Simulation summary

AlBr2Cl in No. 14 by r2SCAN+D4 → energy of formation -1.41 eV per atom
Ba2P in No. 164 by r2SCAN+rVV10 → energy of formation -1.02 eV per atom